Computed values

Within r2SCAN-D4/SMD//B3LYP-D4 with 12 explicit outer waters, the loss of H⁺ from the C$_2$H$_6$NO$_2$⁺ cation to give neutral C$_2$H$_5$NO$_2$ in water (ligand, in any protonation state: acetohydroxamate) (remark: the method's mean absolute error on like measurements is 2.0 log units) is found to have a −log₁₀ K$_a$ (T = 25 °C) of 0.2.
oxygen vacancy in amorphous gallium–zinc oxide (Ga:Zn atomic ratio 5:1) (number of atoms: 174, sample index: 8, Fermi level: CBM, reference: ½O$_2$) was studied in HSE06 (remark: a learned potential made the glass; not checked against measurements), where its ΔE$_f$(min) + ΔE$_m$(long-range) for charge state +2 equals 5.16 eV.